Calculated properties

SnCl4 adsorbed on the clean m-HfO2(-111) surface, adsorbed as the whole molecule, 0.76 per square nanometre / r2SCAN+rVV10 (remark: not checked against measurements) / adsorption energy, negative when adsorption is favourable: -2.85 eV
surface-hydroxylated (0001) α-Al2O3 (areal density of bridging OH = 15.3 nm⁻²), C atom (bonded to 3 H and Al; C-Al 2.03 Å) of intact adsorbed Al2Me6, θ = 0.73 nm⁻² / HSE06 ΔSCF on r2SCAN+rVV10 geometries (remark: not checked against measurements; partly dissociated, with a bond stretched by over 18%) / core-level C 1s binding-energy shift (relative to C bonded to 3 H and Al in gaseous Al2Me6): -1.29 eV
PtAl2 (space group Fm-3m, cubic), unsupported Ø 1.15 nm nanowire with [100] axial orientation, made, longitudinal transport at 300 K, one 36-atom Al24Pt12 unit per period, from projections onto atom-centered spheres / r²SCAN (remark: partly reconstructed from the ideal cut) / ballistic conductance fraction at undercoordinated sites: 67.0 %
isolated slab of 3 cation layers cleaved from bulk α-Ga2O3 (corundum, R-3c) along the (10-10) plane, clean slab, indexed to a 5.0 × 5.0 × 13.4 Å bulk cell / r2SCAN on r2SCAN+rVV10 geometries (remark: not checked against measurements; the film left that phase as it relaxed, and what it became depends on the search) / slab energy in excess of the bulk crystal divided by the total area of both surfaces: 1.392 J/m² / energy above bulk β (C2/m): 999.8 meV per cation / absolute electrostatic potential energy difference between the vacuum regions on either side of the slab: 0.66 eV
bare Cu(100), surface Cu atom (bonded to 8 Cu, and to C and Al of the adsorbate; 0.2 Å above the adsorbate-free surface's top heavy atom) beside the adsorbed product of the step AlMe3 → AlMe2* + Me*, coverage 0.99 per nm² / r2SCAN+rVV10 (remark: the product may have lower forms) / shortest Cu-Cu bond distance: 2.55 Å / d_max(Cu–Cu): 2.59 Å / bond length between surface Cu and adsorbate C: 2.38 Å / bond length between surface Cu and adsorbate Al: 2.51 Å
a-Ga-Zn-O (cation ratio Ga:Zn = 1:5), Zn atom (with a share of the trapped electrons; neighbours O at 1.95, 2.10 and 2.12 Å; nearest metal Zn at 2.51 Å; 2.79 Å from the defect) at interstitial H (charge -1; as a hydroxyl; nearest metals Zn at 2.4 Å, Zn at 2.4 Å, Zn at 2.5 Å, Ga at 2.6 Å and Zn at 2.8 Å) / HSE06 on r2SCAN geometries (remark: such values missed their lab check; a learned potential made the glass; metals trap two of the electrons, and in HSE06 such forms are almost never as stable as charge +1) / ⁶⁷Zn NMR quadrupolar coupling parameter C_Q: 19.7 MHz / quadrupolar asymmetry parameter η_Q: 0.46
F on O's site in a stack of amorphous Al2O3 between Ru(0001) electrodes, 4.3 Å from the electrode's outer plane at interface 1, in the amorphous Al2O3, at a site bonded to 3 Al, 10.5×10¹³ per cm² / HSE06 (remark: one site in one model; another form of the defect shifts it differently; run without spin; only its sign was checked against measurements) / electron barrier shift (positive for an increase in effective work function): -1.07 eV
MoC (space group P-6m2, hexagonal), Cd impurity, chemical-potential range limited by precipitation of the pure elements or by vacancies forming spontaneously, without other compounds as competing phases / PBEsol on r2SCAN geometries (remark: the same calculation in r2SCAN missed its lab check; this route is in doubt) / activation energy for C-vacancy-mediated diffusion at equilibrium under Mo-rich conditions, referenced to the most stable site: 7.27 eV / C-rich equilibrium activation enthalpy of diffusion via V_C, with its most stable site as the zero of energy: 8.62 eV
O3* → O2* + O* on Ru(10-15) with 2.4 nm⁻² of preadsorbed N,N'-dimethylacetamidinate, 1.69 nm² cell, Me-amd: N,N'-dimethylacetamidinate / harmonic transition-state theory on RPBE//rev-vdW-DF2 (remark: an adsorbed state may be short-lived; it may split as it lands; no saddle, as the path falls straight to the products; may be too fast, as any rise to the separated fragments isn't counted; a reactant or product has no intact minimum) / log10(k_rev/s⁻¹) at 300 °C, per site at unit coverages: -7.5
TiBr4 adsorbed on Al-terminated γ-TiAl(110) precovered with 8.8 CH3 per nm², supercell area of 1.37 nm² / optB88-vdW//rev-vdW-DF2 (remark: the same calculation in rev-vdW-DF2 missed its lab check on clean surfaces; the surface itself rearranges; the layer rearranges into a lower form than its reference; the search may have missed a lower arrangement of the layer; may include a further rebuilding of the surface; the layer is metastable; it binds differently on the clean surface) / change in E_ads with respect to the pristine surface (positive = less strongly bound): 1.59 eV
clean Y2O3(111) slab with the bixbyite structure, reaction YCl3(N2H4)* + N2H4(g) → YCl3(N2H4)2* at a top Y atom (originally bonded to 5 O), 1.94 nm² supercell / rev-vdW-DF2//r2SCAN+rVV10 (remark: not checked against measurements; a state may be metastable) / reaction energy of ligand uptake: -0.83 eV
fluorinated m-ZrO2(001) (7.5 bridging F nm⁻²), recoil ejection of O from the surface, O bonded to 3 Zr atoms of the slab and 1.75 Å lower than the highest atom, initial velocity along the outward normal, 1.07 nm² supercell, T = 0 K / RPBE on r2SCAN geometries (remark: not checked against measurements) / energy to remove a neutral O atom to infinity without relaxation: 8.91 eV
gas-phase oxygen atom transfer reaction Ru(CO)3 + N2O → RuO(CO)3 + N2 / ωB97X-D3(BJ) / r(Ru–O) for the bond formed in the first product: 1.71 Å / first-product Mayer bond order for the newly created Ru–O bond: 1.66 / Hirshfeld partial charge on the Ru atom of the first product: 0.41 e
gas-phase ion-pair formation e⁻ + As(NMe2)2 → As(NMe2)⁻ + NMe2⁺ (rearranged) + e⁻ / CCSD(T)//ωB97X-D3(BJ) (remark: not checked against measurements) / thermochemical reaction threshold ΔE(0 K): 7.26 eV
bare Ta(110) slab, O atom (bonded to H and C, and to 2 Ta of the surface) of intact adsorbed hexafluoroacetylacetone (enol), θ = 0.81 nm⁻² / r2SCAN ΔSCF on r2SCAN+rVV10 geometries (remark: its lab check passed, but had no case like this) / O 1s core-level binding energy (CLBE, Fermi-level reference, aligned to one measured peak): 534.26 eV
Rh(100) surface with a cyclopentadienyl adlayer, supercell area of 1.82 nm² / RPBE//rev-vdW-DF2 (remark: not checked against measurements; at best metastable in rev-vdW-DF2; a forced packing, past saturation) / mean energy of formation per adsorbate from CH4(g) and H2(g) at 4.4 per nm²: 6.71 eV
tetragonal (P42/nmc) Hf0.5Zr0.5O2 with Na on 6.25% of the cation sites and compensating vacancies on 4.69% of the O sites, stress-free, one quasi-random Hf15Zr15Na2O61 cell / HSE06 on r2SCAN+rVV10 geometries (remark: not checked against measurements; the tetragonal cell is distorted, and is tetragonal only on average) / HOMO energy relative to the polar Pca2_1 phase, anion-aligned: -0.17 eV / conduction-band offset relative to the polar Pca21 phase (anion-aligned): 0.10 eV
bare iridium (111) substrate, band of the symmetric C-H stretch of CH2 bonded to C and Zn (one mode per cell) at the reacting site after the step ZnEt2 → ZnEt* + Et*, 1.0 nm² surface cell / GGA-PBEsol (remark: not checked against measurements; the product may have lower forms) / IR intensity per cell with the field normal to the surface: 0.2 km/mol
Si(100)-(2×1), with one NH2 and one H on each dimer, and every NH2 on the same side of the row, Si atom (bonded to 3 Cl and Si, and to N of the surface) of intact adsorbed Si2Cl6, coverage 0.85 per nm² / r2SCAN ΔSCF on r2SCAN+rVV10 geometries (remark: not checked against measurements) / Si 2p3/2 XPS chemical shift referenced to the Si atom bonded to Si and 3 Cl in the free Si2Cl6 molecule: -2.46 eV / Si 2p3/2 chemical shift in the initial-state approximation, referenced to silicon bonded to 3 Cl and one Si in the free Si2Cl6 molecule: -0.94 eV / Si 2p3/2 final-state shift vs. Si with 3 Cl and one Si as nearest neighbors in Si2Cl6 vapor: -1.52 eV
gas-phase abstraction Ru(MeCp)2 + O → Ru(cyclo[C(CH2)CHCHCHCH])(MeCp) + OH / ωB97X-D3(BJ) / reacting C-H bond length in reactant 1: 1.10 Å / Mayer bond order of the reacting C-H bond in the first reactant: 0.96 / q_Hirshfeld(Ru) in the first reactant: 0.30 e / net atomic charge on the first reactant's reaction-site C from Hirshfeld population analysis: -0.11 e
InAlP2 (space group P-4m2, tetragonal), indium-site tungsten (W_In) / HSE06 / lowest stable net charge: -1 e
Ge(100)-(2×1), with one OH and one H on each dimer, and every OH on the same side of the row, band of the skeletal bend at Mo bonded to Cl and three O (the higher in wavenumber of 2 such; one mode per cell) at the reacting site after the step O-H* + MoO2Cl2 → O-MoO2Cl* + HCl, 1.3 nm² cell / r2SCAN+rVV10 (remark: not checked against measurements; the product may have lower forms) / IR intensity per cell with the field normal to the surface: 2.1 km/mol
formation of Co(CO)3* and CH2CHCH2* from Co(CH2CHCH2)(CO)3* on the Si-terminated (111) face of CoSi2 precoated with silicon at 16.1 at./nm², supercell area of 1.49 nm² / RPBE//rev-vdW-DF2 (remark: it binds differently on the clean surface; the clean surface's value is doubtful) / change in apparent activation energy relative to the clean surface, both measured from the gas phase: 0.02 eV
Cu_Al at the CSL interface between Al3Sc(111) and wurtzite AlN(000-1) with N termination of the AlN, areal solute density 1/1.16 nm⁻², commensurate 4:13 surface cells, θ = 13.9°, ε(AlN) = 3.2%, 3.2% / RPBE (remark: the same calculation in r2SCAN missed its lab check; an idealized interface, with no sites tried inside the AlN; the conductor would break within itself first; the fracture surfaces are metastable) / Rice-Wang embrittlement energy per solute atom, signed negative for embrittlers and positive for cohesion enhancers, solute ending up on the Al3Sc fracture surface: 0.00 eV